Compound & System & Method & Remark & d(Al–O) of the new bond in the product [angstrom] \\
\hline
non-crystalline Al2O3 with 7.2 surface OH groups per square nanometer & reaction OH* + AcOH → OAc* + H2O (AcOH = acetic acid), 1.11 nm² cell & r2SCAN+rVV10 & one patch of a glass that a learned potential made; other bonds change too; the slab has a lower form & 1.79 \\